Simulation summary

We ran ωB97M-V without VV10//ωB97X-D3(BJ) on gaseous AuMe(C2H4) (name: (ethylene)(methyl)gold) (remark: not checked against measurements) and found that its electronic contribution to the mean static polarizability is 10.8 Å3.
We ran optB88-vdW//rev-vdW-DF2 on the reaction SiHF(a) → SiF(a) + H(a) on δ-Ni2Si(100), Ni termination, b < a < c axis convention (remark: not checked against measurements) and found that its surface reaction energy ΔE, each adsorbate in its own cell is 0.14 eV.
We ran vdW-DF2 on AlMeCl2 adsorbed on bare Mo(110) (coverage 0.89 per nm², intact) (remark: the same calculation in r2SCAN+rVV10 missed its lab check; counts from the monomer, though the vapour can be largely dimers; at best metastable, as a reacted form is lower in r2SCAN+rVV10) and found that its energy of adsorption, negative when adsorption is favorable is -1.60 eV.
When wurtzite AlN with Gd on 25% of the cation sites (stress-free, one quasi-random Al36Gd12N48 cell) is calculated with HSE06 (remark: the same calculation in r2SCAN+rVV10 missed its lab check), the piezoelectric coupling coefficient k_t^2 is 8.9 %.
When the O_{i}-Al_{La} complex in hexagonal La2O3 (ground-state configuration in each charge state) is calculated with HSE06 (remark: not checked against measurements), the relaxation volume for q = +1, E_F at the VBM is 3.3 Å3 and the relaxation volume ΔV_rel of the +1 charge state, Fermi energy at the conduction band edge is 4.2 Å3.
We ran r2SCAN on an O atom (bonded to 1 In and 2 Zn; 3.17 Å from the defect) at interstitial H (charge +1; as a hydroxyl; nearest metals Zn at 2.4 Å, In at 2.6 Å, Zn at 2.6 Å, Zn at 2.8 Å and In at 2.9 Å) in amorphous InGaZnO4 of low density (5.24 g/cm³) (remark: such values missed their lab check; a learned potential made the glass) and found that its ¹⁷O C_Q is 5.21 MHz and its asymmetry η_Q of the quadrupole coupling tensor is 0.30.
When the band of the O-H stretch of weakly hydrogen-bonded OH bonded to two Al (3 modes per cell) at the reacting site before the step O-H* + O-HfCl3* → (O)2HfCl2* + HCl (earlier: HfCl4 binds at O-H and loses Cl as HCl) on hydroxylated α-Al2O3(0001), with 15.3 bridging OH per nm² (1.4 nm² cell) is calculated with PBEsol (remark: not checked against measurements; rough, from few k-points), the I_IR per cell (in-plane, x + y) is 560 km/mol.
When C_{O} in baddeleyite-type HfO2 (O site with Hf coordination number 4 and average bond distance 2.20 Å, supercell moment 1 μB for charge +1, 0 μB for charge 0, metastable atomic arrangement for charge +1) is calculated with r2SCAN (remark: one charge is never the lowest (negative U); the spin is unsure; such values missed their lab check), the luminescence band width at 0 K for capture of an electron by the defect with charge +1 is 0.51 eV.
We ran r2SCAN+rVV10 on the band of the bend of GeH bonded to three Ge (6 modes per cell) at the reacting site after the step Si2H6(g) → Si2H5* + H* (at two bonded surface atoms (bare Ge and bare Ge)) on Ge(110) covered with hydrogen except at the reacting site (1.4 nm² surface cell) (remark: the product may have lower forms) and found that its intensity-weighted centroid of the harmonic frequencies is 574 1/cm and its harmonic band position after H → D exchange is 410 1/cm.
When CN adsorbed on Ru(10-11) is calculated with rev-vdW-DF2, the minimum adsorbate–surface C–Ru distance is 2.05 Å, the minimum adsorbate–surface N–Ru distance is 2.08 Å and the C–N bond length in the adsorbate is 1.29 Å.
We ran ωB97M-V//ωB97X-D3(BJ) on the gas-phase dissociation Mg(NHMe)2⁺ → Mg(NHMe)⁺ + NHMe (remark: not checked against measurements) and found that its energy change on dissociation at 0 K is 2.45 eV.
We ran optB88-vdW//rev-vdW-DF2 on CHC* dissociation into CH* and C* on the Co/Si-terminated CoSi2(110) surface (remark: the same calculation in rev-vdW-DF2 missed its lab check) and found that its E_a from the adsorbed reactant is 1.59 eV.
When TaSiAs [P4/nmm] (DFT-r2SCAN optimised crystal structure) is calculated with r2SCAN, the specific Sharvin conductance, (001) plane is 0.245 ×10¹⁵ S/m², the specific Sharvin conductance, (100) plane is 0.234 ×10¹⁵ S/m², the specific Sharvin conductance, (110) plane is 0.230 ×10¹⁵ S/m², the specific Sharvin conductance, (101) plane is 0.248 ×10¹⁵ S/m² and the specific Sharvin conductance, (111) plane is 0.242 ×10¹⁵ S/m².
When gaseous NHSiMe3 (name: trimethylsilylaminyl radical) is calculated with ωB97M-V//ωB97X-D3(BJ), the N 2p character of the excess-electron orbital in the relaxed anion is 83 %, the C 2p character of the excess-electron orbital in the relaxed anion is 8 % and the excess-electron orbital RMS radius (optimised anion) is 1.5 Å.
When gaseous AsH2(SMe) (name: (methanethiolato)arsine) is calculated with ωB97M-V//ωB97X-D3(BJ), the S 3p contribution to the orbital from which the electron is removed in vertical ionisation is 87 %, the H 1s contribution to the orbital from which the electron is removed in vertical ionisation is 11 % and the root-mean-square (RMS) radius of the orbital from which the electron is removed in vertical ionization is 1.5 Å.
When gaseous CH2 (name: methylene) is calculated with ωB97M-V//ωB97X-D3(BJ) (remark: not checked against measurements; spin-contaminated), the VDE of the anion is 0.98 eV.
We ran ωB97M-V//ωB97X-D3(BJ) on the gas-phase dissociation ZrF4(PH3)⁻ → ZrF3(PH3) + F⁻ (remark: not checked against measurements) and found that its energy change on dissociation at 0 K is 3.66 eV.
When the reaction HfCp(NMe2)3 → C11H22HfN3* + H* (by C-H scission; HfCp(NMe2)3 = (cyclopentadienyl)tris(dimethylamido)hafnium) at a full inhibitor layer of butyl(dimethylamino)dimethylsilane (bound by SiMe2(nBu)(NMe2) → SiC8H20N* + ½ H2; 1.3 per nm²), less one molecule per cell, on bare Cu(111) (1.48 nm² cell) is calculated with optB88-vdW//r2SCAN+rVV10 (remark: not checked against measurements), the ΔE_TS (vs. separated reactants) is -0.64 eV, the activation barrier from the adsorbed state is 0.77 eV, the TS energy on the inhibited surface relative to that on the uninhibited surface, each at its best site is -0.10 eV and the adsorbed-product state energy with respect to the isolated reactants is -0.78 eV.
We ran HSE06 on a Si dangling bond (Si₂Ge back-bonds) near the interface of HfO2/SiO2 with Si0.75Ge0.25(001) strained to the Si lattice (0.4 Å into the Si0.75Ge0.25 from interface 1, the upper (001) face of Si0.75Ge0.25 against SiO2, total charge +1, reaction: Si-H + H on an anion → bare Si + H2) (remark: one path at one site in one model; the reactants have a lower arrangement; this method missed its lab check) and found that its E(initial) − E(neutral DB) − E(H2, gas) − E(hole at Si0.75Ge0.25 VBM) is -0.25 eV.
When Ir adatom on free-standing 1L 1H-MoTe2 with one top-face Te atom exchanged for O (landing site when arriving from above) is calculated with r2SCAN+rVV10 (remark: this method missed its lab check), the out-of-plane position relative to the sheet centre plane is 1.80 Å.
When SiF3N(CH3)2* → SiF2N(CH3)2* + F* on the Si-terminated NiSi2(111) surface is calculated with rev-vdW-DF2 (remark: this method missed its lab check; DFT didn't follow the whole path), the E_a from the adsorbed reactant is 0.54 eV and the saddle-point energy with respect to the gaseous reactant is 0.05 eV.
When the reaction [C6H6N]* + Hf(NMe2)4 → NMe2* + [C6H6N]Hf(NMe2)3 (Hf(NMe2)4 = tetrakis(dimethylamido)hafnium) at a full inhibitor layer of aniline (bound by aniline → C6H6N* + ½ H2; 4.3 per nm²) on bare NiAl(110) (0.92 nm² cell, gas at 10 Pa) is calculated with transition-state theory on optB88-vdW//r2SCAN+rVV10 (remark: not checked against measurements; an inhibitor lifts off the surface, over an unknown barrier; from a constrained structure, not a true saddle; its electronic state is in doubt; with estimated vibrations), the decadic logarithm of the rate coefficient in s⁻¹ for reaction out of the adsorbed state at 250 °C is -35.9.
We ran PBEsol on CrB-type ZrAl [Cmcm] (remark: not checked against measurements) and found that its specific Sharvin conductance, (001) plane is 0.413 ×10¹⁵ S/m², its specific Sharvin conductance, (100) plane is 0.820 ×10¹⁵ S/m², its specific Sharvin conductance, (010) plane is 0.407 ×10¹⁵ S/m², its specific Sharvin conductance, (110) plane is 0.797 ×10¹⁵ S/m², its specific Sharvin conductance, (101) plane is 0.722 ×10¹⁵ S/m² and its specific Sharvin conductance, (011) plane is 0.415 ×10¹⁵ S/m².
When t-phase ZrO2 (space group P42/nmc) with 6.25 cation% Ge (film constrained in plane to the (111) net of the polar phase, biaxially strained by +2%, own lowest-energy orientation, alloy modeled by one Zr30Ge2O64 SQS) is calculated with HSE06 on r2SCAN+rVV10 geometries (remark: not checked against measurements; the tetragonal cell is distorted, and is tetragonal only on average), the calculated band gap (counting any defect levels) is 5.8 eV.
When surface-bound SiF3N(CH3)2 on silicon-terminated Mo3Si(110) is calculated with detailed balance with unit sticking on optB88-vdW//rev-vdW-DF2 (remark: the same calculation in rev-vdW-DF2 missed its lab check on binding energies), the base-10 logarithm of the desorption rate constant in s⁻¹ at 200 °C is 10.7, the base-10 logarithm of the desorption rate constant in s⁻¹ at 300 °C is 11.8 and the base-10 logarithm of the desorption rate constant in s⁻¹ at 400 °C is 12.5.
We ran HSE06 on interstitial hydrogen in amorphous indium gallium zinc oxide (In:Ga:Zn = 2:1:1) (remark: a learned potential made the glass; not checked against measurements; some of its traps are shallow in r2SCAN, and may ionise in a larger cell) and found that its std. dev. across sites of the relative energy of OH with two neighboring trapped electrons vs. the hydride (charge -1) is 0.42 eV.
When gaseous Hf(NMe2)(OH) (name: (dimethylamido)(hydroxo)hafnium) is calculated with ωB97M-V//ωB97X-D3(BJ), the spin multiplicity of the lowest electronic state is 1.
We ran TASK on r2SCAN+rVV10 geometries on the short-circuited Al/KNbO3/Al heterostructure (tetragonal P4mm film, all layers (001)-oriented) (16 cation planes thick, ending in NbO2 below and KO above, fcc Al strained to fit the film, abrupt single-domain model, at the top electrode) (remark: the same calculation in r2SCAN+rVV10 missed its lab check; an electrode reconstructed; sensitive to the k-mesh; carriers spilled into the film in r2SCAN+rVV10, so barriers and fields reflect a pinned band edge, not the interface; includes any change in the interface's bonding) and found that its Φ_n(P away from electrode) − Φ_n(P toward electrode) is 0.35 eV.
We ran r2SCAN-D4//ωB97X-D3(BJ) on non-resonant production of the fragment ion pair S⁺ + OH⁻ by electron impact on gaseous S(OH) (remark: not checked against measurements) and found that its thermodynamic threshold (T = 0 K) is 12.07 eV.
We ran RPBE on a Si dangling bond (backed by two Si and one Ge, a centre of the Pb family) near the interface of SiO2 on fully strained Si0.75Ge0.25(001) (a_∥ = a_Si) (0.9 Å into the Si0.75Ge0.25 from interface 1, total charge 0, reaction: Si-H → bare Si + H in a nearby bond) (remark: one path at one site in one model; the products have a lower arrangement; the same calculation in HSE06 missed its lab check) and found that its reaction energy is 1.84 eV.
When the gas-phase reaction Al(CH3CH(CH3)O)(CH3)2 + Si(OH)2(OSiH3)2 → Al(OSi(OH)(OSiH3)2)(CH3CH(CH3)O)(CH3) + CH4 (second reactant: a molecular model of a geminal silanol; surface modeled: silica) is calculated with transition-state theory with Eckart tunneling on PBE0-D3(BJ)//ωB97X-D3(BJ) (remark: not checked against measurements; overstated, as the saddle lies below the reactants), the log10 of the bimolecular rate constant in cm³/(molecule·s) at 100 °C (high-pressure limit) is -11.9, the log10 of the bimolecular rate constant in cm³/(molecule·s) at 200 °C (high-pressure limit) is -13.3, the log10 of the bimolecular rate constant in cm³/(molecule·s) at 300 °C (high-pressure limit) is -14.1 and the log10 of the bimolecular rate constant in cm³/(molecule·s) at 400 °C (high-pressure limit) is -14.7.
When the reaction N-[C3H7Cl2Si]* + HfCl4 → N-HfCl3* + [C3H7Cl2Si]Cl at a full inhibitor layer of trichloro(propyl)silane (bound by Si(nPr)Cl3 + H* → SiC3H7Cl2* + HCl; 2.6 per nm²), less one molecule per cell, on amorphous Si3N4 surface with 4.3 NH2 nm⁻² and 4.3 NH nm⁻² (10 Pa gas pressure, 1.16 nm² cell) is calculated with transition-state theory on ωB97M-V//r2SCAN+rVV10 (remark: not checked against measurements; an unconfirmed saddle; its edge-sharing tetrahedra may be unusually reactive; one patch of a glass that a learned potential made; the slab has a lower form; with estimated vibrations), the log10 of the net turnover frequency in s⁻¹ at 150 °C, neglecting competing reactions is -9.6, the log10 of the net turnover frequency in s⁻¹ at 250 °C, neglecting competing reactions is -8.1 and the log10 of the net turnover frequency in s⁻¹ at 350 °C, neglecting competing reactions is -7.1.